Calculated properties

Task: estimate the DFT (r2SCAN) result for the (1 1 1) face of L12 Fe3Pt (Pm-3m) (d_slab = 8.5 Å) (remark: doubtful: it includes the strain energy of another functional's geometry).
Answer: γ_surf 2.0 J m⁻²

Q: What does PBE+D3 give for the (0 1 0) face of Na2Ag3Cl5 (C2/m) (d_slab = 3.9 Å) (remark: doubtful: it includes the strain energy of another functional's geometry)?
A: The γ_surf is 0.5 J m⁻².

Task: estimate the PET-OMAD-S (machine-learned potential) result for the (0 1 0) face of ordered Mg0.5Zn0.5O (Cmmm) (d_slab = 7.9 Å).
Answer: γ_surf 3.3 J m⁻²

Q: What does PBE+D3(BJ) give for the (0 1 0) face of AgAlSSe (Cc) (d_slab = 8.3 Å) (remark: doubtful: it includes the strain energy of another functional's geometry)?
A: The γ_surf is 0.6 J m⁻².

Q: What does DFT (PBEsol) give for the (0001) face of In2S3 (indium sulfide) (R-3c) (d_slab = 11.9 Å) (remark: doubtful: it includes the strain energy of another functional's geometry)?
A: The γ_surf is 0.2 J m⁻².

Q: What does DFT (PBEsol) give for the (11-20) face of Ca2N (dicalcium nitride) (R-3m) (d_slab = 7.1 Å)?
A: The γ_surf is 0.8 J m⁻².

Q: What does DFT (PBE) give for the (10-10) face of TaAl (R-3m) (d_slab = 4.2 Å)?
A: The γ_surf is 1.8 J m⁻².

Q: What does DFT (PBEsol) give for the (100) surface of BaTeS2 (P-421m) (7.2 Å film)?
A: The γ_surf is 0.3 J m⁻².

Q: What does PW91 give for the (1 0 0) face of CoPtSi2 (Pmn2_1) (d_slab = 8.6 Å) (remark: doubtful: it includes the strain energy of another functional's geometry)?
A: The γ_surf is 2.1 J m⁻².

Task: estimate the DFT (PBEsol) result for the (0001) face of ilmenite zinc metastannate (d_slab = 4.7 Å).
Answer: γ_surf 0.4 J m⁻²

Experimentally, MgO (Fm-3m) has a surface energy of 1.2 J/m² ((001) face, extrapolated to 0 K, cleavage or contact angle).
Q: What does rigid-ion Morse (force field) give for the (0 0 1) face of sodalite-type magnesium oxide (d_slab = 6.6 Å)?
A: The γ_surf is 1.6 J m⁻².

Task: estimate the DFT (PBE) result for the (11-20) face of ordered In0.5Ga0.5P0.5Sb0.5 (R3m) (d_slab = 4.3 Å).
Answer: γ_surf 0.2 J m⁻²

Q: What does DFT (PBEsol) give for the (1 1 0) face of antifluorite magnesium silicide (d_slab = 11.2 Å) (remark: doubtful: it includes the strain energy of another functional's geometry)?
A: The γ_surf is 0.9 J m⁻².

Task: estimate the DFT (r2SCAN) result for the (1 0 0) face of Cu3Al4 (C2/m) (d_slab = 8.7 Å).
Answer: γ_surf 1.1 J m⁻²

Q: What does DFT (PBEsol) give for the (11-20) face of ordered In0.5Ga0.5Sb (P3m1) (d_slab = 4.5 Å)?
A: The γ_surf is 0.4 J m⁻².

Task: estimate the WC result for the (1 0 0) face of ordered Ge0.5Si0.5O2 (Cmmm) (d_slab = 6.1 Å) (remark: doubtful: it includes the strain energy of another functional's geometry).
Answer: γ_surf 1.2 J m⁻²